DFT results

HSE06 ΔSCF on r2SCAN geometries run on 2H-MoS2, N–Cl complex (N_{S}–Cl_{S}), 2H polytype, at the measured lattice, charge 0, atom: Mo with 1 N at 2.00 Å, 4 S at 2.40 Å and 1 Cl at 2.52 Å, 2.0 Å from the defect (remark: such values missed their lab check, which had only other elements) finished: core-level Mo 3d binding-energy shift (relative to the perfect crystal) = 0.29 eV